{"formula": "S diffusion in bulk hcp Ru", "xc": "DFT (r2SCAN)", "remark": "this method missed its lab check", "activation energy of diffusion, E_a, with any defect formation energy included [eV]": 2.99}